DFT results

monoclinic zirconium oxide, carbon–lanthanum complex (C_O–La_Zr), charge 0, spin 1/2, on the O site with 4 Zr at a mean 2.21 Å, about C1 symmetry, nucleus: Zr with 6 O at 2.02 to 2.39 Å and 1 C at 2.15 Å, 2.15 Å from the atom with the most spin
functional: r²SCAN on HSE06 geometries
remark: the isotropic part lacks core polarization; in a test radical the isotropic part was over 25% off the all-electron value
Zr-91 spin-dipolar hyperfine constant A_dip (A∥ = A_iso + 2A_dip): -1.40 MHz